First-principles data

Crystal	Symmetry	System	experiment	Functional	Remark	Result
rutile germanium oxide	No. 136	neutral germanium vacancy (V_Ge), 24-atom cell	undoped GeO2 (rutile, P42/mnm): band gap = 4.68 eV	LDA	doubtful: the moment doesn't fit the electron count, so bands are partly filled on this k-mesh	computed largest eigenvalue gap in the neighborhood of the Fermi level 2.091 eV; computed gap between the highest occupied and lowest unoccupied levels 0.000 eV
Sr3CdF8	Pm-3m	Ca substituting for Cd, 1 in 4	-	HSE06@PBE	-	computed largest eigenvalue gap in the neighborhood of the Fermi level 7.097 eV; computed gap between the highest occupied and lowest unoccupied levels 7.097 eV
w-aluminum nitride	-	neutral nitrogen interstitial (Nᵢ), 48-atom cell	undoped AlN (wurtzite, P63mc): band gap = 6.2 eV (298 K)	LDA	-	computed largest eigenvalue gap in the neighborhood of the Fermi level 2.367 eV; computed gap between the highest occupied and lowest unoccupied levels 0.418 eV
K4ZnP2	R-3m	Si substituting for P, 1 in 8	-	PBEsol	-	computed largest eigenvalue gap in the neighborhood of the Fermi level 0.524 eV; computed gap between the highest occupied and lowest unoccupied levels 0.000 eV
C₃Si₃N₈	No. 6	neutral silicon-on-carbon antisite defect (Si_C) (site 1 of 3), 42-atom cell	-	PBE0@PBE	-	computed largest eigenvalue gap in the neighborhood of the Fermi level 4.660 eV; computed gap between the highest occupied and lowest unoccupied levels 4.660 eV
Ge₇Si₃	No. 160	aluminum dopant on a silicon site (Al_Si) (site 2 of 3), 1 in 12	-	PBE	-	computed largest eigenvalue gap in the neighborhood of the Fermi level 0.285 eV; computed gap between the highest occupied and lowest unoccupied levels 0.000 eV
NaLiNb2O6	R3	N substituting for O (4-fold site), 1 in 24	-	r2SCAN	-	computed largest eigenvalue gap in the neighborhood of the Fermi level 1.450 eV; computed gap between the highest occupied and lowest unoccupied levels 1.010 eV
SnGeSi₄N₈	No. 6	neutral tin-on-silicon antisite defect (Sn_Si) (site 1 of 4), 28-atom cell	-	PBEsol	-	computed largest eigenvalue gap in the neighborhood of the Fermi level 2.618 eV; computed gap between the highest occupied and lowest unoccupied levels 2.618 eV
ZrSi₅N₈	No. 82	-	-	HSE06@PBE	-	computed largest eigenvalue gap in the neighborhood of the Fermi level 4.789 eV; computed gap between the highest occupied and lowest unoccupied levels 4.789 eV
WMoSe4	-	sheet	-	PBE	-	computed largest eigenvalue gap in the neighborhood of the Fermi level 1.563 eV; computed gap between the highest occupied and lowest unoccupied levels 1.563 eV
Cs4I3Br	Im-3m	neutral I-on-Br antisite, 32-atom cell	-	HSE06	-	computed largest eigenvalue gap in the neighborhood of the Fermi level 4.776 eV; computed gap between the highest occupied and lowest unoccupied levels 4.776 eV
zinc chromite	No. 141	-	-	PBE0	-	computed largest eigenvalue gap in the neighborhood of the Fermi level 4.976 eV; computed gap between the highest occupied and lowest unoccupied levels 4.976 eV; largest single-site spin moment (m_max) 2.892 μB
cadmium manganese oxide Cd₂Mn₃O₈	No. 186	fluorine dopant on an oxygen site (F_O) (next to 3 Mn), 1 in 16	-	HSE06	-	computed largest eigenvalue gap in the neighborhood of the Fermi level 2.130 eV; computed gap between the highest occupied and lowest unoccupied levels 2.130 eV; total spin magnetic moment of the cell 19 μB; largest single-site spin moment (m_max) 3.774 μB
chalcopyrite copper aluminum sulfide	-	neutral sulfur vacancy (V_S), 32-atom cell	undoped CuAlS2 (chalcopyrite, I-42d): band gap = 3.49 eV (direct)	PBEsol+D3(BJ)+U	-	computed largest eigenvalue gap in the neighborhood of the Fermi level 2.350 eV; computed gap between the highest occupied and lowest unoccupied levels 2.350 eV
tungsten molybdenum sulfide WMo₃S₈	No. 25	-	-	rev-vdW-DF2	-	computed largest eigenvalue gap in the neighborhood of the Fermi level 0.845 eV; computed gap between the highest occupied and lowest unoccupied levels 0.845 eV
SnSiO4	P21	N substituting for O (site 7 of 8), 1 in 16	-	HSE06@PBE	doubtful	computed largest eigenvalue gap in the neighborhood of the Fermi level 2.870 eV